Simulation summary

1. polar orthorhombic (Pca21) ZrO2, (101) film at -2% biaxial strain, uniform polarization reversal with the polar and spacer layers swapping roles: LDA (remark: not checked against measurements) Psp (half the switching charge along c) 61.1 μC/cm²
2. HfSi2 [Cmcm], C49 structure, axes c < a < b, in shear on (100) along [001], other stresses relaxed: RPBE (remark: not checked against measurements; in r2SCAN an instability sets in before the peak) γ_eng at τ_peak 24.5 %
3. hexagonal WC (tungsten monocarbide) [P-6m2, no. 187], Br_i, most stable site, Br takes a site of C and pushes that atom out, Br next to 6 W and 9 C, host C displaced off the lattice sites: r²SCAN shortest Br-W interatomic distance 2.38 angstrom, shortest Br-C interatomic distance 2.82 angstrom, d(Br–V_C) with the vacancy at the nearest ideal C site 0.07 angstrom
4. diamond-cubic Ge [Fd-3m], Bi on Ge's site next to C on Ge's site, at the measured lattice, charge 0, spin 1/2, about C3v symmetry, nucleus: Ge with 4 Ge at 2.43 to 2.45 Å, 6.61 Å from the atom with the most spin, mean of 3 alike: r²SCAN on HSE06 geometries integrated spin magnetization in the atom's Voronoi volume 0.015 electrons
5. splitting of surface-bound MoO2Cl2 into adsorbed MoOCl2 and one oxygen adatom on the silicon-terminated (110) face of Mo3Si precovered with 17.7 molybdenum atoms per square nanometer, 1.35 nm² cell: optB88-vdW//rev-vdW-DF2 (remark: the same calculation in rev-vdW-DF2 missed its lab check on clean surfaces' barriers; the barrier may be far too high, as the path may not begin at the reactant's lowest pose; the clean surface's value is doubtful) difference in gas-referenced transition-state energy between the covered and clean surfaces (covered − clean) -4.56 eV
6. β-carborundum, Al_Si-P_Si complex, 3C polytype, charge 0, Cs symmetry, atom: the defect's P, with 4 C as neighbours: r²SCAN highest local vibrational mode (LVM) frequency with only this atom allowed to move 537 1/cm, Einstein-oscillator wavenumber ν̃_E for one atom vibrating along its second-stiffest axis in an otherwise rigid lattice 510 1/cm, lowest vibrational wavenumber from the single-atom partial Hessian (all other atoms frozen) 507 1/cm
7. β-Si3N4(0001) with 6.0 OH and 6.0 NH per nm², etch step (*N)2(*NH)Si(OH) + HF(g) + NH3(g) → (*N)2(*NH)SiF + H2O(g) + NH3(g) (HF replacing OH, with NH3 as the proton's relay), 1.50 nm² cell: r²SCAN+rVV10 (remark: a proton is already shared or passed in the adsorbed state; the surface is metastable, as it has a lower form) change in zero-point energy on co-adsorption of the two molecules before they react 0.18 eV
8. tetragonal HfSiO4 (hafnium orthosilicate) [I41/amd, no. 141], Al_Si-P_Si complex, charge -1, spin 1/2, about C1 symmetry, nucleus: Al with 4 O at 1.72 to 1.73 Å, part of the defect, 3.75 Å from the atom with the most spin: r²SCAN on HSE06 geometries (remark: this charge is never the stable one; the isotropic part lacks core polarization) ²⁷Al isotropic hyperfine coupling constant -0.20 MHz, ²⁷Al dipolar hyperfine coupling b (A∥ = a_iso + 2b) 0.24 MHz
9. HfZrO4 (hafnium zirconate) [Pc, no. 7], Au_Hf, net spin 0 μB at charge -3 and 1 μB at charge -4: DD-r²SCAN (remark: it has rearranged away from the named sites; one charge is never the lowest (negative U); from an extrapolated curve; such barriers missed their lab check, and real ones can be far lower) electron capture barrier Eb (classical, CCD, initial charge state q = -3) 0.16 eV, electron capture barrier from Marcus theory (initial charge state -3) 0.13 eV
10. reaction CO2* → CO* + O* on Mo(321) precovered with 9.0 CO per nm², 1.11 nm² cell: optB88-vdW//rev-vdW-DF2 (remark: not checked against measurements; the layer rearranges into a higher form than its reference, and a lower one may exist; the surface itself rearranges; the layer rearranges into a lower form than its reference; the layer has a lower arrangement that the search missed; the search may have missed a lower arrangement of the layer) ΔEr (each adsorbed species calculated separately) -0.61 eV
11. hydroxylated wurtzite ZnO(0001) with a bridging OH density of 5.6 × 10¹⁴ cm⁻², surface O atom (bonded to H and Zn; accepting an H bond from O; 0.6 Å above the adsorbate-free surface's top heavy atom) beside the adsorbed product of the step O-H* + ZrCp(NMe2)3 → O-Zr(C5H5)(NMe2)2* + HNMe2, coverage 0.92 per nm²: r²SCAN on r²SCAN+rVV10 geometries (remark: the slab has an unscreened polarization field; the product may have lower forms) O Bader charge (ground state) -1.29 e, O Bader charge (core-hole state, incl. hole charge) -0.81 e
12. the reaction Al(CH3)3* → Al(CH3)2* + CH3* on Ru(0001) precovered with 11.8 F per nm², 1.02 nm² cell: harmonic transition-state theory on optB88-vdW//rev-vdW-DF2 (remark: the same calculation in rev-vdW-DF2 missed its lab check on clean surfaces' barriers; it may split as it lands; no saddle, as the path falls straight to the products; may be too fast, as any rise to the separated fragments isn't counted) log10(k1/s⁻¹), forward step, T = 200 °C 13.0, log10(k1/s⁻¹), forward step, T = 300 °C 13.1, log10(k1/s⁻¹), forward step, T = 400 °C 13.1
13. (101)-oriented alpha-cristobalite SiO2 with 4.9 Q3 Si-OH surface sites per nm², band of the rock of CH3 bonded to Si (mixed with the antisymmetric Si-C stretch of CH3 bonded to Si; the 2nd highest in wavenumber of 3 such; 2 modes per cell) at the reacting site before the step O-SiMe3* + Al2Me6 → O-Al2Me5* + SiMe4 (earlier: SiMe3(NMe2) binds at O-H and loses NMe2 as HNMe2), 1.6 nm² cell: r²SCAN+rVV10 (remark: such values missed their lab check in r2SCAN+rVV10) harmonic wave number of the lowest-energy mode in the band 758 1/cm, harmonic frequency ω of the band's highest-frequency mode 768 1/cm
14. a-InGaZnO (In:Ga:Zn = 1:4:1), O atom (neighbours Ga at 1.85 Å (which has 4 O), Ga at 1.95 Å (5 O), In at 2.10 Å (5 O); 2.66 Å from the defect) at an O vacancy (charge 0; the missing O was bonded to 3 In and 1 Ga; nearest metals Ga at 1.6 Å, In at 1.8 Å, In at 2.6 Å, In at 2.7 Å and Ga at 3.2 Å), 1 eV broadening, energy scale calibrated to ZnO's measured peak: r²SCAN with a full core hole (remark: not checked against measurements; a learned potential made the glass) O K-edge XAS peak cross-section (1st of 3 peaks) 1.05 Mb, X-ray absorption cross-section σ at the 2nd of 3 O K-edge peaks 0.69 Mb, oxygen K-edge X-ray absorption cross section at peak 3 of 3 0.63 Mb
15. cubic Al (aluminium) [Fm-3m, no. 225], random distribution of Re on the Al sublattice, 12.0 per 100 lattice sites, atoms at rest, averaged over directions: PBEsol + Kubo-Greenwood residual resistivity ρ0 92.6 μΩ·cm, ratio of residual resistivity ρ0 to defect content 7.7 μΩ cm per % of sites
16. V_Ga near the SiO2/GaN(1-100) interface, 6.3 Å into the GaN from interface 1, at a site bonded to 4 N, Fermi level at the VBM of GaN, against α-Ga: HISS (remark: one site in one model; a hybrid's energy for a metal is a doubtful reference; not checked against measurements) formation energy (q = 0) 8.11 eV, formation energy (q = -1) 9.83 eV, formation energy (q = -2) 12.15 eV, formation energy (q = -3) 14.98 eV